- Al at the Σ5 (001) twist grain boundary in fcc Rh, one solute atom per 0.72 nm²: r2SCAN (remark: not checked against measurements) surface segregation energy from a substitutional site in bulk Rh, solute left at its as-cleaved site (negative if bound) -0.14 eV